Al1 In2 Sb3 in Imm2, orthorhombic, under uniaxial strain of +2% in the [100] direction by optPBE-vdW => density of states within about 0.4 eV of the Fermi level 0.373 states/eV per atom
Ag2 Bi1 K3 Na1 Sb1 in P1, triclinic by MN12-SX => computed band gap 1.4 eV
C$_{12}$H$_{32}$N$_{2}$O$_{9}$ in C2, monoclinic by HSE03 => computed band gap 6.4 eV
Mo3 Ni4 S16 W1 in C2, monoclinic by PBEsol => density of states within about 0.4 eV of the Fermi level 0.564 states/eV per atom